DFT results

Y2ScAu2 intermetallic (space group P4/mbm) was studied in BLYP (remark: doubtful: it includes the strain energy of another functional's geometry), where its ΔEf equals -0.75 eV per atom.
Ag4PtCu3 intermetallic (space group C2/m) was studied in BEEF-vdW, where its ΔEf equals 0.06 eV per atom.